Calculated properties

crystal  case  functional  remark  result
bilayer of α-In2Se3-type Al2Te3 (fourfold side down) on α-In2Se3-type Al2Te3 (fourfold side up) with its upper layer shifted 5/12 of the cell's long diagonal from AcBbA AcCbA stacking  sites lettered from the bottom, anions in capitals, AcBbA BaAcB is at 1/3  r2SCAN+rVV10  not checked against measurements  energy relative to AcBbA BaAcB stacking 8.68 meV per unit cell; d_int (distance between the layers' facing atomic planes) 3.698 angstrom
bilayer of α-In2Se3-type In2Te3 (fourfold side down) on α-In2Se3-type In2Te3 (fourfold side up) midway between AcBbA BaAcB and AcBbA CbBaC stacking  sites lettered from the bottom, anions in capitals  HSE06-D3(BJ) on r2SCAN+rVV10 geometries  not checked against measurements; sensitive to the layer spacing, which this method didn't relax  energy relative to AcBbA BaAcB stacking 30.85 meV per unit cell